Within r2SCAN, an O atom (bonded to 4 In; 2.66 Å from the defect) at an O vacancy holding two H (charge 0; as two H on metals; the missing O was bonded to 4 In; nearest metals In at 2.1 Å, In at 2.2 Å, In at 2.4 Å, In at 2.6 Å and In at 3.8 Å) in amorphous In-Ga-Zn oxide (In:Ga:Zn = 3:1:1) (remark: such values missed their lab check; a learned potential made the glass; the structure isn't a minimum in HSE06) is found to have a ¹⁷O NMR quadrupolar coupling parameter C_Q of 3.58 MHz and a η (EFG) of 0.79.
Within binary-encounter-Bethe (BEB) theory on G0W0 levels//ωB97X-D3(BJ), gaseous FeBr2(CO)2 (name: dibromodicarbonyliron) (remark: not checked against measurements) is found to have a maximum total electron-impact ionization cross section of 17.3 Å² and a peak position of the electron-impact ionization cross section of 78 eV.
The removal of one surface atom as PI3(g) on InP(110) surface carrying 4.1 adsorbed iodine atoms per nm², with no adsorbates beforehand (1.47 nm² cell) was studied in r²SCAN+rVV10 (remark: not checked against measurements; a rebuilt layer, which a real surface needn't reach; an upper bound), where its removal energy of the most easily removed site found, with surface species providing any ligands equals 6.89 eV.
Within r²SCAN+rVV10, a gain peak (mostly the antisymmetric N-C stretch of CH3 bonded to N) in the infrared difference spectrum (after less before, reacting groups only, field normal to the surface, 20 cm-1 line width) of the step O-Mo(NMe2)3* → O-MoH(NMe2)2* + MeN=CH2 (earlier: Mo(NMe2)4 binds at O-H and loses NMe2 as HNMe2) on alpha-cristobalite SiO<sub>2</sub> (101) surface carrying 4.9 × 10¹⁴ single silanols/cm² (1.6 nm² cell) (remark: not checked against measurements; the product may have lower forms) is found to have an integrated absorption intensity A gained per cell, as for one IR line of equal height of 15 km/mol.
Within ωB97X-D3(BJ), the gas-phase abstraction SiH3N(CH3)2 + F → SiH3N(CH2)(CH3) + HF is found to have a d(F–H) of the new bond in the second product of 0.93 Å, a Mayer bond order (MBO) of the newly formed F–H bond in the second product of 0.97 and a Hirshfeld charge on F in the second product of -0.22 e.
Be on Si's site next to Mg on Si's site in 4H-SiC [P63mc] (4H polytype, charge 0, spin 1, on the hexagonal site of Si and the hexagonal site of Si, about C1 symmetry, nucleus: C with 3 Si at 1.85 to 1.86 Å and 1 Mg at 2.16 Å, 3.39 Å from the atom with the most spin) was studied in DD-PBE0 on HSE06 geometries (remark: may be spin-contaminated), where its ¹³C isotropic hyperfine parameter a<sub>iso</sub> equals 17.9 MHz, its dipolar part of the ¹³C hyperfine interaction, (A∥ − A<sub>iso</sub>)/2 equals 15.9 MHz and its net unpaired spin inside the atomic Voronoi polyhedron equals 0.344 electrons.
Within PBEsol on HSE06 geometries, the B-Sc pair (B<sub>Mg</sub>–Sc<sub>Mg</sub>) in MgO (charge +1, spin 1/2, about Cs symmetry, nucleus: O with 5 Mg at 1.97 to 2.05 Å, 2.77 Å from the atom with the most spin) is found to have a ¹⁷O Fermi contact term of -44.8 MHz, an axial component of the ¹⁷O hyperfine tensor, (A∥ − A<sub>iso</sub>)/2 of -4.20 MHz, a ¹⁷O quadrupole coupling constant of 1.29 MHz and a net unpaired spin inside the atomic Voronoi polyhedron of 0.040 electrons.
Within HSE06, the Ge-Si pair (Ge<sub>Zr</sub>–Si<sub>Zr</sub>) in monoclinic ZrO<sub>2</sub> [P2<sub>1</sub>/c] (charge +1, spin 1/2, about C1 symmetry, nucleus: Zr with 7 O at 2.00 to 2.44 Å, 2.12 Å from the atom with the most spin) (remark: the isotropic part is numerically unsure by about 3 MHz; the isotropic part lacks core polarization) is found to have a smallest-magnitude principal value of the ⁹¹Zr hyperfine tensor of 11.4 MHz, an A(⁹¹Zr) principal value (middle in magnitude) of 12.4 MHz and a zirconium-91 principal hyperfine coupling (largest in magnitude) of 14.2 MHz.
The Li-vacancy pair (Li<sub>Al</sub>–Vac<sub>N</sub>) in AlN (charge 0, spin 1/2, about Cs symmetry, nucleus: Al with 3 N at 1.82 to 1.84 Å, 3.45 Å from the atom with the most spin) was studied in DD-PBE0 on HSE06 geometries (remark: the isotropic part lacks core polarization), where its ²⁷Al Fermi contact coupling A<sub>iso</sub> equals 8.41 MHz and its b(²⁷Al) = (A<sub>∥</sub> − A<sub>iso</sub>)/2 equals 7.83 MHz.
Within harmonic transition-state theory on r²SCAN+rVV10//rev-vdW-DF2, the reaction Mo(CH2CHCH2)Cp(CO)2* → Mo(CH2CHCH2)(CO)2* + (Cp)* on Mo(321) precovered with 6.6 CO per nm² (1.67 nm² cell) (remark: the same calculation in rev-vdW-DF2 missed its lab check on clean surfaces' barriers; the barrier may be far too high, as the path may not begin at the reactant's lowest pose; the path may rise further; any barrier to entering the layer is left out; only an estimate, as no saddle converged; may be too fast, as any rise to the separated fragments isn't counted) is found to have a log₁₀ of the reaction probability per gas-surface collision at 300 °C, without blocking by the layer of 0.0.
In on Ga's site next to interstitial F in wurtzite GaN [P63mc] (charge -1, Cs symmetry, local vibrational mode: the highest of 7 found about its light atoms, mostly of atoms other than the defect's F) was studied in r2SCAN (remark: further local modes may be missing), where its harmonic wavenumber equals 831 cm-1 and its mode wavenumber in the harmonic approximation (one N 2.32 Å from the defect's F labelled as ¹⁵N rather than ¹⁴N) equals 807 cm-1.
The band of the symmetric N-C stretch of CH3 bonded to N (one mode per cell) at the reacting site after the step O-H* + SiMe2(NMe2)2 → O-SiMe2(NMe2)* + HNMe2 on hydroxylated m-HfO<sub>2</sub>(-111) with 2.3 terminal and 2.3 bridging OH groups per nm² (1.3 nm² cell) was studied in rev-vdW-DF2 (remark: not checked against measurements; the product may have lower forms), where its IR intensity per cell from the dynamic dipole normal to the surface equals 16 km/mol.
Within r²SCAN+rVV10, an isolated slab with 6 metal-atom layers built from bulk antipolar Pbca Hf<sub>0.5</sub>Zr<sub>0.5</sub>O<sub>2</sub> in the (001) orientation (indexed on a 10.0 × 5.2 × 5.1 Å cell, Hf and Zr in alternate planes, bare, doped with 2 N for O and 1 O vacancy per 53 Å² cell, dopants in the second cation layer) (remark: not checked against measurements; includes a lasting rearrangement of the host; includes a move of the O vacancy to the surface) is found to have a dissolution energy of N from NH<sub>3</sub> with formation of H<sub>2</sub>O of 2.793 eV per N and a ΔE<sub>vac</sub>(doped) − ΔE<sub>vac</sub>(undoped) with ΔE<sub>vac</sub> taken as dopant-side face minus far face of 0.58 eV.
An O atom (bonded to 3 Ga; to 1 In and 3 Ga without the defect; 2.73 Å from the defect) at an O vacancy holding two H (charge +2; as one H on metal and a hydroxyl; the missing O was bonded to 1 In and 2 Ga; nearest metals Ga at 1.8 Å, In at 2.2 Å, Ga at 2.5 Å, Ga at 3.4 Å and Ga at 3.8 Å) in amorphous In-Ga-Zn oxide (In:Ga:Zn = 2:3:1) was studied in r2SCAN (remark: not checked against measurements; a learned potential made the glass; without the cell's charged background, about 0.2 eV higher per unit of positive charge; with the core hole its sign may differ), where its O 1s binding energy shift without final-state effects, relative to the O average in the defect-free film equals 0.05 eV and its ΔE<sub>B</sub>(O 1s, initial state) with respect to the same site in the defect-free cell equals 0.15 eV.
Within r²SCAN on r²SCAN+rVV10 geometries, a slab model of the monoclinic Hf<sub>0.5</sub>Zr<sub>0.5</sub>O<sub>2</sub> (001) surface (P21/c, free-standing, 6 cation layers) (Hf and Zr in alternate planes, 2×1 cell, bare, doped with 1 Sr for Hf and 1 O vacancy per 53 Å² cell, dopants in the second cation layer at the face with the lower vacuum level before doping) (remark: not checked against measurements; includes a lasting rearrangement of the host) is found to have a ΔE<sub>sol</sub> (host + rock-salt SrO → doped host + monoclinic HfO<sub>2</sub>) of 0.424 eV per Sr and a Δ(ΔE<sub>vac</sub>) on doping (higher minus lower vacuum-level face of the undoped film) of 0.44 eV.
a (001)-stacked superlattice of perovskite-structured SrTiO<sub>3</sub> and SrZrO<sub>3</sub> (1 and 3 cation planes in turn, stress-free, space group Pc) was studied in PBEsol (remark: not checked against measurements; its force constants are noisier than usual), where its lowest optical phonon frequency at q = 0 (80-atom cell, no non-analytic correction) equals 52 cm-1 and its frequency of the highest zone-center optical mode (80 atoms per cell, no LO/TO splitting) equals 792 cm-1.